| crystal | symmetry | case | theory | remark | result |
|---|---|---|---|---|---|
| RbSrCaO6I | R3 | at 10 GPa | DFT-r2SCAN | - | unit-cell parameter a 6.034 angstrom; cell parameter along the c axis 13.60 angstrom; ρ_calc 5.067 g/cm^3; mean nearest-neighbour distance 2.024 angstrom; min. I–1NN distance 1.855 angstrom; longest center-to-vertex distance in the I coordination polyhedron 1.863 angstrom |
| K2CdTiO4 | I-4 | - | MACE-MPA-0 (machine-learned potential) | doubtful: it relaxed to a cell whose proportions differ from the given one's by over 8% | lowest q = 0 optical phonon frequency ν_opt (minus sign if imaginary) 72.29 1/cm |
| AlBP2 | P3m1 | uniaxial ε_[11-20] = +2%, ε⊥ = 0 | SCAN0 | - | computed smallest direct gap 2.835 eV |
| TaNb | Fd-3m | - | DFT-HSE06 | - | lowest q = 0 optical phonon frequency ν_opt (minus sign if imaginary) 148.4 1/cm |
| Al2GaB2P5 | Cm | +4.5% uniaxial strain along [010], other dimensions held | PBEsol+D3 | - | computed bandgap 0.68 eV |
| Zn2SnSiAsP3 | P1 | - | DFT-HSE06 | - | max. Γ phonon freq. (computed cell) 466.2 1/cm; mixing enthalpy with respect to I-4 Zn2SnSiAs4 and I-4 Zn2SnSiP4 3.657 meV per atom |
| Ba4PI4Br | C2/m | +0.8% biaxial strain in the (100) plane | revPBE0 | - | computed smallest direct gap 3.232 eV |
| Rb4Pd2AsP3 | Pm | - | DFT-PBEsol | doubtful | static εr 12.2 |